Computed values

Compound, System, Theory, Remark, ⁷¹Ga quadrupole coupling C_Q (eQV_zz/h) [MHz], η_Q
amorphous Ga-Zn oxide (Ga:Zn = 5:1), "Ga atom (with a share of the trapped electrons; neighbours O at 1.87, 1.87 and 1.94 Å; nearest metal Ga at 2.39 Å; 1.63 Å from the defect) at an O vacancy with one H 2.2 Å away (charge -1; as H on metal; the missing O was bonded to 2 Ga and 1 Zn; the metals nearest to the vacant site are Ga at 1.6 Å, Ga at 1.7 Å, Zn at 2.4 Å, Ga at 3.0 Å and Ga at 3.1 Å)", LAK on r²SCAN geometries, such values missed their lab check; a learned potential made the glass; metals trap two of the electrons, -22.3, 0.79